DFT results

Ir3PtCoNi (#6), 1 + 1 superlattice; vdW-DF-cx; net spin moment: 0.5 μ_B/atom